With DD-PBE0 on HSE06 geometries, we obtain for Ni on Al's site in wurtzite AlN (P63mc) (charge 0, spin 3/2, about C3v symmetry, nucleus: Al with 4 N at 1.88 to 1.90 Å, 3.11 Å from the atom with the most spin, mean of 6 alike) a ²⁷Al quadrupolar coupling constant of 1.44 MHz and a Voronoi spin population of the atom of 0.007 electrons. With transition-state theory on r2SCAN+rVV10, we obtain for a single Cu adatom on Al(111) with Bi in a quarter of its top layer (remark: not checked against measurements; the adatom is metastable, as it's lower once it enters or rearranges the surface; the adatom is partly embedded, or the surface buckles under it; the added element's arrangement is assumed; the prefactor is assumed, and may be tenfold off; only a scale, as the barrier is under 3 kT) a single-path rate of place exchange between adatom and surface atom at 100 °C of 5e+11 s⁻¹, a single-path rate of place exchange between adatom and surface atom at 250 °C of 1.5e+12 s⁻¹ and a single-path rate of place exchange between adatom and surface atom at 400 °C of 3.1e+12 s⁻¹. With PW6B95-D3(BJ)//ωB97X-D3(BJ), we obtain for the reaction of Rh(CH2CHCH2)(CO)2 with CH3SH to form Rh(CH3S)(CO)2 and CH3CHCH2 in the gas phase (remark: the same calculation in ωB97M-V missed its lab check on transition metals' reaction enthalpies) a ΔrH(298 K) of 28.9 kJ mol⁻¹. Calculations on a F_O center in cubic scandium(III) oxide (total spin moment of 1 μB in the 0 charge state and 0 μB in the -1 charge state) with DD-r2SCAN (remark: such values missed their lab check) yield a spectral width of the emission at T = 0 K (h⁺ capture, initial q = -1) of 0.57 eV. With r2SCAN-D4/SMD//B3LYP-D4 with no outer waters, we obtain for the aqueous equilibrium [WO4]²⁻ + C9H7NO ⇌ [WO3(C9H6NO)(OH)]²⁻ (ligand, in any protonation state: 8-hydroxyquinolinate) (remark: not checked against measurements, and ωB97M-V/SMD's mean absolute error on binding constants is 9.3 log units) a log10(Keq) at T = 25 °C of -1.0. With G0W0@ωB97X-D3(BJ)//ωB97X-D3(BJ), we obtain for gaseous AlBrI2 (name: bromodiiodoaluminium) an ionisation energy of occupied level 1, counted from the highest, degenerate levels grouped of 10.0 eV. With r2SCAN on HSE06 geometries, we obtain for the V_O–Si_Hf pair in polar orthorhombic hafnium dioxide (Pca2_1, no. 29) (charge -1, spin 1/2, on the O site with 3 Hf at a mean 2.10 Å, about C1 symmetry, nucleus: O with 1 Si at 1.75 Å and 2 Hf at 2.08 to 2.24 Å, 1.75 Å from the atom with the most spin) (remark: the electron may be partly the host's own; the sign means little, as η is near 1) a ¹⁷O quadrupole coupling constant of -2.88 MHz. Calculations on CH3CH2I(ads) → CH2CH2I(ads) + H(ads) on the Pt(111) surface with r2SCAN+rVV10//rev-vdW-DF2 (remark: the same calculation in rev-vdW-DF2 missed its lab check; further bonds break past the saddle) yield an intrinsic activation energy of the surface step, from the adsorbed reactant of 0.25 eV and a saddle-point energy with respect to the gaseous reactant of -1.23 eV.